First-principles data

[r²SCAN] Ag1 Ba4 In1 [No. 123], Pb_Ag defect, 1-in-4 replacement: ΔE_sub = -1.57 eV
[PET-MAD-S 1.6 (machine-learned potential)] Al2 Cu1 Y1 [No. 12], Ta_Y defect (20-fold site), 1-in-9 replacement: ΔE_sub = 3.14 eV
[PET-OMat-S+D3(BJ) (machine-learned potential)] potassium niobium oxide [No. 6], Al_Nb defect, 1-in-8 replacement: ΔE_sub = 3.64 eV
[PBEsol] MgAgZn2 [I4/mmm], Al substituting for Zn, 1 in 16: ΔE_sub = 0.19 eV
[PET-OMAD-S (machine-learned potential)] Mo1 Se10 Ta4 [No. 8], Bi_Ta defect (site 3 of 4), 1-in-12 replacement (remark: doubtful: it includes the strain energy of another functional's geometry): ΔE_sub = 3.64 eV
[HSE06] Mg3 Sc12 Zr1 [No. 123], Cd_Sc defect (site 2 of 5), 1-in-24 replacement (remark: doubtful: it includes the strain energy of another functional's geometry): ΔE_sub = 0.13 eV
[r²SCAN] Ga1 In4 Mg2 [No. 1], Si_In defect (site 8 of 8), 1-in-16 replacement: ΔE_sub = 0.88 eV
[MACE-MPA-0 (machine-learned potential)] monoclinic wolframite scandium orthoniobate, Er_Sc defect, 1-in-4 replacement: ΔE_sub = -0.43 eV
[r2SCAN+rVV10] SnSb2Te4 [R-3m], Mo substituting for Sn, 1 in 4: ΔE_sub = 1.67 eV
[r²SCAN] Cu4 Hf1 Sc5 [No. 123], Ta_Hf defect, 1-in-4 replacement: ΔE_sub = 0.35 eV
[r2SCAN+rVV10] Ag1 C1 N1 O1 [No. 11], Se_N defect, 1-in-12 replacement: ΔE_sub = 2.96 eV
[r2SCAN+D3(BJ)] Se2 Te4 Zr3 [No. 164], Sn_Zr defect (next to 6 Te), 1-in-12 replacement: ΔE_sub = 3.36 eV
[HSE06] Ti3AgS6 [P-31c], P substituting for S, 1 in 24: ΔE_sub = 1.38 eV
[PBEsol] zinc(II) oxide [No. 156], Cd_Zn defect (site 4 of 5), 1-in-15 replacement: ΔE_sub = 1.08 eV
[HSE06] Cd2 In1 Li1 Te4 [No. 121], Mg_In defect, 1-in-4 replacement (remark: doubtful: it includes the strain energy of another functional's geometry): ΔE_sub = 0.38 eV
[PET-OMat-S (machine-learned potential)] Mn2 Ni5 Si1 [No. 55], Co_Mn defect, 1-in-8 replacement: ΔE_sub = 0.65 eV
[PET-MAD-S 1.6 (machine-learned potential)] Al3 Co1 Ru2 [No. 69], Zn_Al defect (next to 2 Co and 6 Ru), 1-in-12 replacement: ΔE_sub = 1.67 eV
[PBEsol] Al3 Rh1 [No. 136], Ir_Rh defect, 1-in-8 replacement: ΔE_sub = 0.11 eV
[HSE06] stannite Cu2CdGeSe4 [I-42m], Sn substituting for Se, 1 in 16: ΔE_sub = 2.58 eV
[r2SCAN+D3(BJ)] Au4 Sn1 Sr1 [No. 216], Ba_Sr defect, 1-in-4 replacement (remark: doubtful: it includes the strain energy of another functional's geometry): ΔE_sub = 0.27 eV
[r²SCAN] Ge2 S2 Te1 [No. 9], Sn_Ge defect (4-fold site), 1-in-12 replacement: ΔE_sub = -0.14 eV
[vdW-DF2] Al3 Ga1 Mg2 O8 [No. 160], N_O defect (next to 3 Al and 1 Mg), 1-in-32 replacement (remark: doubtful: it includes the strain energy of another functional's geometry): ΔE_sub = 6.22 eV
[HSE06] stannite Cu₂ZnSiTe₄ [No. 121], Ge_Cu defect, 1-in-10 replacement (remark: doubtful): ΔE_sub = 2.54 eV
[r²SCAN] Mg1 Sn2 [No. 155], In_Mg defect, 1-in-8 replacement (remark: doubtful: it includes the strain energy of another functional's geometry): ΔE_sub = 0.20 eV